Calculated properties

Task: estimate the r2SCAN+rVV10 result for wurtzite-type AlN containing 2.08 at.% substitutional arsenic on an anion basis (Al48N47As periodic cell, no epitaxial constraint, relaxed lattice).
Answer: mean Born effective charge of Al (perpendicular to c) 2.54 e, mean Born effective charge of Al (along c) 2.70 e, mean Born effective charge of N (perpendicular to c) -2.56 e, mean Born effective charge of N (along c) -2.72 e, mean Born effective charge of As (perpendicular to c) -1.50 e and mean Born effective charge of As (along c) -1.84 e